Simulation summary

Task: estimate the LAK on r2SCAN geometries result for an O atom (bonded to 1 In, 1 Ga and 2 Zn; 2.42 Å from the defect) at an O vacancy holding two H (charge 0; as two H on metals; the missing O was bonded to 2 Ga and 1 Zn; nearest metals Zn at 1.7 Å, Ga at 2.0 Å, Ga at 2.7 Å, Zn at 2.8 Å and Zn at 3.5 Å) in InGaZnO4 (amorphous, low density, 5.24 g/cm³) (remark: such values missed their lab check; a learned potential made the glass; includes a lasting rearrangement of the glass).
Answer: oxygen-17 quadrupolar coupling C_Q 1.08 MHz

Q: What does LAK on r2SCAN geometries give for an O atom (bonded to 2 Ga and 1 Zn; 2.99 Å from the defect) at an O vacancy (charge 0; the missing O was bonded to 1 In and 2 Ga; nearest metals Ga at 1.5 Å, Ga at 1.6 Å, In at 2.3 Å, Zn at 3.1 Å and Ga at 3.4 Å) in amorphous In-Ga-Zn-O (In:Ga:Zn = 1:1:2) (remark: such values missed their lab check; a learned potential made the glass)?
A: The oxygen-17 quadrupolar coupling C_Q is -4.30 MHz.

Task: estimate the DFT-r2SCAN result for an O atom (bonded to 3 Ga; 3.03 Å from the defect) at an O vacancy holding one H (charge +1; as H on metal; the missing O was bonded to 3 Ga; nearest metals Ga at 1.7 Å, Ga at 2.5 Å, Ga at 2.6 Å, Ga at 3.6 Å and Ga at 3.6 Å) in a-Ga2O3 (remark: such values missed their lab check; a learned potential made the glass; includes a lasting rearrangement of the glass).
Answer: oxygen-17 quadrupolar coupling C_Q 5.47 MHz and quadrupolar asymmetry 0.29